DFT results

Q: What does DFT-r2SCAN give for YMoON2 (P1)?
A: The shortest Mo–N bond length is 1.82 Å, the shortest Mo–O bond length is 2.08 Å and the shortest Y–O bond length is 2.22 Å.

Task: estimate the DFT-r2SCAN result for hexagonal Ni<sub>3</sub>Sn<sub>2</sub>Sr (P6<sub>3</sub>/mmc).
Answer: shortest Ni–Sn bond length 2.49 Å, closest Ni–Ni contact distance 2.66 Å and shortest Sr–Sn bond length 3.34 Å

Task: estimate the r2SCAN+U result for monoclinic AsCLi<sub>3</sub>NiO<sub>7</sub> (P2<sub>1</sub>/m).
Answer: shortest C–O bond length 1.28 Å, shortest As–O bond length 1.67 Å, shortest Li–O bond length 1.90 Å and shortest Ni–O bond length 1.99 Å

Task: estimate the DFT-r2SCAN result for tetragonal CeNpS<sub>4</sub> (P4/mmm).
Answer: shortest Np–S bond length 2.81 Å and shortest Ce–S bond length 2.84 Å

Q: What does DFT-r2SCAN give for RbCdF3 (R-3c)?
A: The shortest Cd–F bond length is 2.21 Å and the shortest Rb–F bond length is 2.92 Å.

Task: estimate the DFT-r2SCAN result for tetragonal Al<sub>5</sub>Ru<sub>4</sub>Zn (P4/mmm).
Answer: shortest Ru–Al bond length 2.49 Å and shortest Zn–Al bond length 2.67 Å

Q: What does DFT-r2SCAN give for trigonal O<sub>8</sub>P<sub>2</sub>ScTl<sub>3</sub> (P-3m1)?
A: The shortest P–O bond length is 1.53 Å, the shortest Sc–O bond length is 2.09 Å and the shortest Tl–O bond length is 2.67 Å.

Task: estimate the DFT-r2SCAN result for Zr3Mn (Cmcm).
Answer: shortest Zr–Mn bond length 2.81 Å